First-principles data

According to optB88-vdW//rev-vdW-DF2, splitting of chemisorbed NH2 into adsorbed NH and a hydrogen adatom on Al-terminated NiAl(100) (remark: not checked against measurements) has a surface reaction energy ΔE, each adsorbate in its own cell of 0.19 eV.
According to r2SCAN+rVV10//rev-vdW-DF2, CHCCHCO* → CHCCH* + CO* on Rh(100) (remark: not checked against measurements) has a surface reaction energy ΔE, each adsorbate in its own cell of -0.70 eV.
At the optB88-vdW//rev-vdW-DF2 level, the reaction Ru(PF3)3* → Ru(PF3)2* + PF3* on Al/Ru-terminated RuAl(110) (remark: this method puts whole depositions too far uphill; a pose with a barely broken bond is lower) shows a surface reaction energy ΔE, each adsorbate in its own cell of -0.58 eV.
At the rev-vdW-DF2 level, SiClI2* → SiI2* + Cl* on the Ni/Si-terminated NiSi(010) surface (lattice parameters b < a < c) (remark: not checked against measurements) shows a surface reaction energy ΔE, each adsorbate in its own cell of -0.81 eV.
At the rev-vdW-DF2//r2SCAN+rVV10 level, the reaction SiH4(g) + H* → SiH3* + H2(g) (exchange with a surface group; the molecule's Si atom gives one of its own H atoms to the leaving group, and takes the surface's) at a surface Si atom on H-saturated 4H-SiC(0001) (0.98 nm² surface cell) (remark: not checked against measurements; the path's product lies well above the lowest) shows an energy of reaction between isolated reactants and isolated products of 1.69 eV, a pre-desorption reaction energy, from separated reactants to adsorbed products of 1.64 eV and a product desorption energy of 0.04 eV.
At the rev-vdW-DF2 level, the reaction Al(CH3)2F* → Al(CH3)F* + CH3* on Al/Co-terminated CoAl(110) (remark: this method puts whole depositions too far uphill) shows a surface reaction energy ΔE, each adsorbate in its own cell of -0.82 eV.
According to rev-vdW-DF2, the reaction Al(acac)Cl* → Al(acac)* + Cl* on Al/Cu-terminated η2-CuAl(001) (axes b < c < a) (acac: acetylacetonate) (remark: this method puts whole depositions too far uphill) has a surface reaction energy ΔE, each adsorbate in its own cell of 0.55 eV.
According to r2SCAN+rVV10//rev-vdW-DF2, the reaction ZnCl2* → ZnCl* + Cl* on Ru(0001) precovered with 15.7 Zn per nm² (1.02 nm² cell) (remark: this method puts whole depositions too far uphill) has a surface reaction energy ΔE, each adsorbate in its own cell of -0.21 eV.
According to optB88-vdW//rev-vdW-DF2, I loss from SiIOCH(CH3)2* to give SiOCH(CH3)2* and I* on Si-terminated C49-TiSi2(021) (a axis shortest, b axis longest) (remark: not checked against measurements) has a surface reaction energy ΔE, each adsorbate in its own cell of -0.62 eV.
According to r2SCAN+rVV10//rev-vdW-DF2, the surface reaction N2H4* → NH2NH* + H* over Ir(211) in the presence of 1.6 adsorbed acac groups per nm² (1.82 nm² cell, acac: acetylacetonate) (remark: not checked against measurements; the layer rearranges into a higher form than its reference, and a lower one may exist; the layer has a lower arrangement that the search missed; the search may have missed a lower arrangement of the layer) has a surface reaction energy ΔE, each adsorbate in its own cell of -0.36 eV.
According to RPBE//rev-vdW-DF2, the reaction Al(iPr-amd)(CH3)2* → Al(CH3)2* + iPr-amd* on Al/Cu-terminated θ-CuAl2(101) (iPr-amd: N,N'-diisopropylacetamidinate) (remark: this method puts whole depositions too far uphill) has a surface reaction energy ΔE, each adsorbate in its own cell of -0.27 eV.
At the rev-vdW-DF2//r2SCAN+rVV10 level, the etch step (*N)SiF3 + HCl(g) + NH3(g) → *NH + NH3(g) + SiClF3(g) (HCl breaking the last Si-N back bond, with NH3 as the proton's relay; once the site has reacted with 2 HF) on NH2/NH-terminated β-Si3N4(0001) (6.0 NH2/nm², 6.0 NH/nm²) (1.50 nm² surface cell) (remark: not checked against measurements) shows an E(separated products) − E(separated reactants) of -0.18 eV, an energy change on forming the adsorbed products from the separated reactants of -1.44 eV and an E(both gaseous products desorbed) − E(both adsorbed) of 1.26 eV.
At the r2SCAN+rVV10//rev-vdW-DF2 level, TaCl* → Ta* + Cl* on Si-terminated TaSi2(10-12) with 5.2 Cl/nm² preadsorbed (surface cell area 1.53 nm²) (remark: this method puts whole depositions too far uphill; the layer rearranges into a higher form than its reference, and a lower one may exist; the surface itself rearranges) shows a surface reaction energy ΔE, each adsorbate in its own cell of 1.82 eV.
According to PBE0-D3(BJ) on r2SCAN+rVV10 geometries, the reaction Hf-O + HCl → Hf-Cl + H-O of one molecule with one Hf-O bond in non-crystalline Hf2Si2O5N2 (at one representative 2.22 Å Hf–O bond, attacked Hf coordinated by 4 O and 2 N, leaving O by 1 Si and 2 Hf at 93° and 135° to that bond) (remark: the same calculation in r2SCAN+rVV10 missed its lab check on reaction energies; a learned potential made the glass; other bonds change too; the search is unsure in glasses with a metal; the molecule splits at another bond first) has a product-state energy with the free molecule plus empty glass as the zero of energy (negative = more stable) of -0.44 eV.
At the optB88-vdW//rev-vdW-DF2 level, NH2NH* → NH2* + NH* on Pt(111) (remark: not checked against measurements) shows a surface reaction energy ΔE, each adsorbate in its own cell of -0.76 eV.
At the HSE06-D3(BJ)//r2SCAN+rVV10 level, the etch step (*O)3SiF + ClF3(g) → (*O)2SiF2 + *OClF2 (ClF3 breaking the Si-O back bond) on α-cristobalite SiO2(101) with 4.9 F per nm² (1.63 nm² cell) (remark: not checked against measurements) shows a reaction energy ΔE at the best site identified (product minus isolated reactants) of -0.05 eV.
According to r2SCAN+rVV10, the reaction Si-O + H2S → Si-SH + H-O of one molecule with one Si-O bond in non-crystalline Si2N2O (avg. over 3 typical bond sites) (remark: this method missed its lab check on reaction energies; a learned potential made the glass; at some sites the attacked bond doesn't fully break) has a product-state energy with the free molecule plus empty glass as the zero of energy (negative = more stable) of 2.63 eV.
According to RPBE//r2SCAN+rVV10, the reaction Al(CH3)2* → AlCH3* + CH3* (decomposition of an adsorbed fragment; the group's CH3 moves to a surface Ga atom that is bonded to its site, and its Al atom bonds to a surface P atom that is two bonds from its site) at two bonded surface atoms (Ga-CH3 and P-Al(CH3)2) on otherwise clean GaP(110) surface (1.25 nm² supercell) (remark: not checked against measurements; the initial surface has a lower form; the surface rearranged as it relaxed) has a ΔE_r of 0.04 eV.
According to optB88-vdW//rev-vdW-DF2, SiBr3I(ads) → SiBr2I(ads) + Br(ads) on HfSi(210) (Si termination, b < c < a setting) (remark: not checked against measurements; an adsorbate has partly split; a pose with a barely broken bond is lower) has a surface reaction energy ΔE, each adsorbate in its own cell of -0.96 eV.
At the r2SCAN+rVV10 level, the ligand transfer F* + Hacac → acac* + HF, which hands acac to a top Al atom (originally bonded to 5 F) on non-crystalline AlF3 (1.39 nm² surface cell) (remark: not checked against measurements; one site of one small amorphous model; the product has a lower form) shows an E_rxn, isolated reactants to isolated products of 0.76 eV and an E_des of the gaseous product of 1.85 eV.
At the rev-vdW-DF2 level, splitting of chemisorbed MoOBr2 into adsorbed MoOBr and a bromine adatom on Si-terminated Mo5Si3(110) (remark: this method puts whole depositions too far uphill) shows a surface reaction energy ΔE, each adsorbate in its own cell of -0.12 eV.
According to r2SCAN+rVV10, the reaction Si-H + HBr → Si-Br + H2 of one molecule with one Si-H bond in Si52N56H16 model of Si-rich a-SiN:H with 13% hydrogen content (at one 1.5 Å bond picked for a low transition state and for a low product, with the attacked Si bonded to 1 H, 2 N and 1 Si, and the leaving H to 1 Si) (remark: this method missed its lab check on reaction energies; the glass is a bond-switching model) has a reaction energy (relative to the gas-phase molecule and pristine glass, by-product in the gas phase, negative if exothermic) of -1.38 eV.
At the r2SCAN+rVV10//rev-vdW-DF2 level, the reaction Al(C2H5)2(dmap)* → Al(C2H5)(dmap)* + C2H5* on Al-terminated Ni2Al3(10-11) (dmap: 1-dimethylamino-2-propoxide) (remark: this method puts whole depositions too far uphill) shows a surface reaction energy ΔE, each adsorbate in its own cell of -0.64 eV.
According to r2SCAN+rVV10, the reaction GeCl4(g) + H* → GeCl3* + HCl(g) (exchange with a surface group; the two bonds swap partners) at a surface Sn atom next to Ge on H/Ge(001)-(2×1) (2.56 nm² surface cell) (remark: not checked against measurements) has an energy of reaction between isolated reactants and isolated products of -0.53 eV.